Computed values

| Compound | Symmetry | Theory | Remark | Result |
|---|---|---|---|---|
| LaNiCuAl | R3m | r²SCAN | - | shear modulus 33.6 GPa; modulus of elasticity in tension 88.8 GPa; transverse contraction ratio 0.32; density ρ 6.23 g/cm3; inverse volume compressibility 81.4 GPa; universal anisotropy index A^U 1.1 |
| Pd7Ga | Fm-3m | r²SCAN | - | number of 4d electrons per palladium atom in filled states 9.3; centroid of the occupied Pd 4d PDOS (EF = 0) -2.61 eV; number of 4s electrons per gallium atom in filled states 1.2; centroid of the occupied Ga 4s PDOS (EF = 0) -6.68 eV; number of 4p electrons per gallium atom in filled states 2.0; centroid of the occupied Ga 4p PDOS (EF = 0) -3.71 eV |
| Cs4CdU3O12 | Im-3m | HSE06 | - | calculated band gap Eg 3.63 eV |
| Sc4Ti2Ge3N3 | C2/c | r²SCAN | - | density of electronic states at εF 0.31 per eV per atom |
| LaPd2Ga5 | Immm | r²SCAN | - | imaginary part of the interband dielectric function at 3 eV 13; imaginary part of the interband dielectric function at 5 eV 7.2 |
| Th2CuSi3 | P-6m2 | r²SCAN | - | density of electronic states at εF 0.37 per eV per atom |
| ordered ScHf0.75Zr0.25 | C2/m | r²SCAN | - | density of states at the Fermi level with spin-orbit coupling 1.37 per eV per atom; atomization energy per atom with SOC 4.90 eV per atom |
| Na2Cd(SO4)2·4H2O | P21/c | r²SCAN | - | energy spacing of the two uppermost valence bands 0.00 eV |
| Cs2Sr2BiSb | P4mm | HSE06 | - | calculated band gap Eg 1.62 eV |
| AgB2PO6 | C2/c | r²SCAN+rVV10 shifted to the HSE06 gap | - | photon energy at which the direct absorption coefficient reaches 1 μm⁻¹ 4.08 eV; calculated blueshift of the absorption onset from the bandgap 0.27 eV; photon energy at which the direct absorption coefficient reaches 10 μm⁻¹ 6.64 eV; absorption coefficient at 589 nm from direct transitions 0.00 per μm; limiting efficiency of a 0.5-micrometre-thick solar cell based on the direct absorption spectrum 0.0 % |
| Pd5Cu4Au | P4/mmm | r²SCAN | - | 4d-projected local density of states at the Fermi level per eV per palladium atom 0.57; 3d-projected local density of states at the Fermi level per eV per copper atom 0.48; 5d-projected local density of states at the Fermi level per eV per gold atom 0.25 |
| SbS2 | C2/m | r²SCAN + SOC | - | spin splitting of the valence band 0.00 meV; coefficient α of the SOC-induced valence-band spin splitting 0.00 eV Å; conduction-band spin splitting Δc 0.00 meV; spin-splitting parameter α of the conduction band 0.00 eV Å |
| Zr2WZn | P4/mmm | r²SCAN | - | reflectance (λ = 450 nm) 50 %; reflectance (λ = 550 nm) 46 %; reflectance (λ = 633 nm) 47 %; reflectance (λ = 650 nm) 47 % |
| Y6Ir2Te3Se | C2/m | r²SCAN+rVV10 | metallic, and in good metals electrons carry most of the heat | Pugh ratio (K/G) 1.92; speed of longitudinal sound waves 4.12 km s⁻¹; vt 2.28 km s⁻¹; vm 2.54 km s⁻¹; Debye temperature 253 K; κ_min 0.54 W/(m·K) |
| LiMg2MnO4 | I-4m2 | HSE06 | - | calculated band gap in one spin channel 4.86 eV |
| Cu2NiSe2 | Ibam | r²SCAN | - | ρλ along the worst axis 20.9 ×10⁻¹⁶ Ω m² |